LDA gives a sheet of Sb4SeTe5 (P2/m) (2 layers) an electron affinity of 4.4 eV.
PBEsol gives chalcopyrite magnesium silicon nitride(1 1 0) (I-42d) (thickness t = 6.5 Å) an electron affinity of 2.9 eV.
HSE06 gives Ge5Si(1 0 0) (Imm2) (8.0 Å thick hydrogen-passivated film) an electron affinity of 3.0 eV.
PBE0@PBE gives the (11-20) surface of CdZnTe2 (R3m) (4.5 Å film) an electron affinity of 2.8 eV.
LDA predicts that the (11-20) surface of AlGaP2 (P3m1) (7.8 Å film) has an electron affinity of 4.2 eV.
HSE06@PBE gives an isolated sheet of CdI2-type hafnium disulfide (1 ML) an electron affinity of 4.8 eV.
PBE gives a thin (11-20)-oriented layer of cadmium sulfide (~8 Å thick, outermost S replaced by Te) an electron affinity of 3.6 eV.
LDA predicts that GeSi2Sn(11-20) (P3m1) (8.1 Å thick hydrogen-passivated film) has an electron affinity of 3.4 eV.